First-principles data

When C15 ScAl2 in Fd-3m is calculated with PBEsol, the electrical resistivity at 300 K is 19.4 uOhm cm.